orthorhombic La2NiCu3 (Pmm2, no. 25) was studied in BEEF-vdW, where its DOS within ~0.2 eV of EF equals 0.743 states/eV per atom.
Within DFT (PBEsol), trigonal SnGe (P-3m1, no. 164) (at 2 GPa) is found to have a DOS within ~0.2 eV of EF of 0.242 states/eV per atom, an average vF of 4.742 10⁵ m/s, a direction-averaged ωp of 2.840 eV, a ħω_p,ab of 3.131 eV, an unscreened plasma frequency along c of 2.146 eV and an orientation-averaged ρλ product of 36.76 10⁻¹⁶ Ω m².
tetragonal NbRh2Hg (I4/mmm, no. 139) (-2% biaxial strain in the (001) plane) was studied in DFT (PBEsol), where its DOS within ~0.2 eV of EF equals 0.423 states/eV per atom, its average vF equals 5.850 10⁵ m/s, its strain-induced change in total energy equals 9.772 meV per atom and its mean in-plane stress (negative in compression) equals -5.164 GPa.
Within r2SCAN+rVV10+SOC, orthorhombic Mg2Ni4AsP3 (Amm2, no. 38) (+1.8% shear strain between [100] and [001]) is found to have a DOS within ~0.2 eV of EF of 0.420 states/eV per atom, a strain-induced change in total energy of 0.441 meV per atom and a shearing stress (τ) of 0.593 GPa.
trigonal VTiSiC3 (P3m1, no. 156) (at 3 GPa) was studied in DFT (PBEsol), where its DOS within ~0.2 eV of EF equals 0.425 states/eV per atom.
monoclinic CaY3Pt4Zn2 (C2, no. 5) (on the lattice of CaY3Pt4Cd2) was studied in r2SCAN+SOC, where its DOS within ~0.2 eV of EF equals 0.501 states/eV per atom.
Within r2SCAN meta-GGA, SrPdAuSi2 (I-4m2) is found to have a DOS within ~0.2 eV of EF of 0.416 states/eV per atom.
Within DFT-LDA, trigonal TiPt2S2Se4 (P3m1, no. 156) (remark: doubtful: it relaxed to a cell whose proportions differ from the given one's by over 8%) is found to have a DOS within ~0.2 eV of EF of 0.293 states/eV per atom.
Within HSE06 hybrid DFT, tetragonal YZrAl (P4/nmm, no. 129) is found to have a DOS within ~0.2 eV of EF of 0.728 states/eV per atom.
Within r2SCAN meta-GGA, tetragonal CuAg2Pd (I4/mmm, no. 139) is found to have a DOS within ~0.2 eV of EF of 0.284 states/eV per atom.
orthorhombic VWRhPt (Pmmm, no. 47) was studied in HSE12, where its DOS within ~0.2 eV of EF equals 0.338 states/eV per atom and its average vF equals 8.227 10⁵ m/s.
Within DFT (PBEsol), Ba2Li2CoO2Se2 (I4/mmm) is found to have a DOS within ~0.2 eV of EF of 0.288 states/eV per atom, a spin polarization near the Fermi level of -77.62 %, an isotropic shear modulus μ (Hill approximation) of 38.07 GPa, a Young's modulus (Voigt–Reuss–Hill average) of 95.07 GPa, a single-crystal elastic constant C11 of 111.2 GPa and a single-crystal elastic constant C12 of 44.38 GPa.
orthorhombic AuAs (Cmcm, no. 63) was studied in r2SCAN+D4, where its DOS within ~0.2 eV of EF equals 0.335 states/eV per atom and its average vF equals 6.821 10⁵ m/s.
Within vdW-DF2, InAgSe2 (P2/m) is found to have a DOS within ~0.2 eV of EF of 0.097 states/eV per atom.
SrSnZnSb2 (Cmc21) (on the lattice of BaSnZnSb2) was studied in optB88-vdW, where its DOS within ~0.2 eV of EF equals 0.136 states/eV per atom.
Within DFT (PBEsol), cubic TaCo (Pm-3m, no. 221) (on the lattice of VCo) is found to have a DOS within ~0.2 eV of EF of 1.272 states/eV per atom, an average vF of 4.322 10⁵ m/s and a max. atomic spin moment ms of 0.000 μB.